DFT results

LC-ωPBE-D3(BJ)/SMD//B3LYP-D4 with no outer waters gives the aqueous conversion of [Co(NO3)3(H2O)3]⁻ (octahedral, quartet, ligand bound by 3 O) to [Co(NO3)3(H2O)]⁻ (capped trigonal prismatic, quartet, ligand bound by 6 O) (balanced by liquid water; ligand, in any protonation state: nitrate) (remark: not checked against measurements) a ΔG° at 25 °C of -17.7 kJ/mol.
r2SCAN+rVV10//rev-vdW-DF2 predicts that the reaction HfCpCl2* → HfCpCl* + Cl* on Hf/N-terminated HfN(100) (remark: this method puts whole depositions too far uphill) has a reaction energy at infinite separation of the adsorbed species of -0.10 eV.